Pt6InGe [I-42m] by MACE-MPA-0 (machine-learned potential) → lowest Γ-point phonon frequency excluding acoustic modes (imaginary reported as negative) 21.48 cm^-1
ordered MgSe0.5Te0.5 [I-42d] by r2SCAN meta-GGA (remark: without LO-TO splitting) → top zone-centre optical mode 306 cm^-1